Calculated properties

- the reaction SiH* → H* + Si* on Si-terminated tetragonal WSi2(112): harmonic transition-state theory on r2SCAN+rVV10//rev-vdW-DF2 (remark: the same calculation in rev-vdW-DF2 missed its lab check on barriers) decadic logarithm of the forward rate coefficient in s⁻¹ at 200 °C 8.4, decadic logarithm of the forward rate coefficient in s⁻¹ at 300 °C 9.3, decadic logarithm of the forward rate coefficient in s⁻¹ at 400 °C 9.8, log10(k_rev/s⁻¹) at 300 °C, per site at unit coverages 5.5
- 4-atom Cu nanocluster on adsorbate-free beta-Mo2N(001), most favorable adsorption geometry found, cluster unreacted with the surface: r2SCAN+rVV10 (remark: this method missed its lab check; the slab's magnetism may be an artefact) E_b/n relative to isolated adatoms (positive = attractive) 0.12 eV, energy to remove one atom from the cluster as an isolated adatom 0.32 eV, formation energy per atom relative to the bulk metal 0.48 eV, mean adsorption energy per atom relative to free atoms (positive = exothermic) 3.66 eV, energy to split into supported clusters of 2 and 2 atoms 1.27 eV
- amorphous In-Ga-Zn-O (In:Ga:Zn = 2:1:1), O atom (bonded to 3 In and 1 Zn; 3.24 Å from the defect) at interstitial H (charge -1; as a hydroxyl; nearest metals Ga at 2.4 Å, In at 2.5 Å, In at 2.6 Å, Zn at 2.7 Å and In at 3.0 Å): r2SCAN (remark: not checked against measurements; a learned potential made the glass; it may ionize in a larger cell; metals trap two of the electrons, and in HSE06 such forms are almost never as stable as charge +1; without the cell's charged background, about 0.2 eV higher per unit of positive charge; with the core hole its sign may differ) initial-state oxygen 1s core-electron binding energy minus its mean value in the film without defects -0.09 eV, initial-state O 1s core-level shift (CLS) from the same atom's binding energy in the pristine structure -0.29 eV
- CsCl-type NiAl(110) roughened by a compact island of about half a monolayer of its own atoms, 93 Å² surface cell: r2SCAN + Boltzmann transport (remark: this method missed its lab check on pure metals) surface diffuseness 1 − p (0 = fully specular) 0.777, dρ/d(1/t) per surface in the thick-film limit, averaged over transport directions 10.75 μΩ cm nm, Δρ·d per surface, thick-film limit, I ∥ [001] 8.37 μΩ cm nm, Δρ·d per surface, thick-film limit, I ∥ [1-10] 13.14 μΩ cm nm
- wurtzite GaN with Zn on 16.7% of the cation sites and Zr on 16.7% of the cation sites, stress-free, one quasi-random Ga32Zn8Zr8N48 cell: r2SCAN+rVV10 mean Born effective charge of nitrogen at right angles to the c axis -2.79 e, mean Z*_33 of N (3 ∥ c) -2.95 e
- Cl-terminated Si(100)-(2×1), one Cl per dimer atom, etch step (*Si)2(*SiCl)Si• + F2(g) → (*Si)2(*SiCl)SiF + F(g) (the dangling bond taking F from F2), 1.18 nm² surface cell: r2SCAN+rVV10 (remark: other bonds change too) difference in zero-point vibrational energy between the separated products and the separated reactants 0.01 eV
- gaseous Hf(CH3CH(CH3)O)4: ωB97X-D3(BJ) molecular dipole moment 0.88 D
- a free-standing (111) film of 8 cation layers cut from polar orthorhombic (Pca21) HfO2, polar axis c, with 1 × (OH⁻ added on the positive face and H⁺ added on the negative face) per 45 Å² cell: r2SCAN+rVV10 (remark: not checked against measurements) effective coordination number (ECoN) of cation layer 1 from the positive polar face 6.1, effective coordination number (ECoN) of cation layer 2 from the positive polar face 6.8, effective coordination number (ECoN) of cation layer 3 from the positive polar face 6.8, effective coordination number (ECoN) of cation layer 4 from the positive polar face 6.8, effective coordination number (ECoN) of cation layer 5 from the positive polar face 6.8, effective coordination number (ECoN) of cation layer 6 from the positive polar face 6.8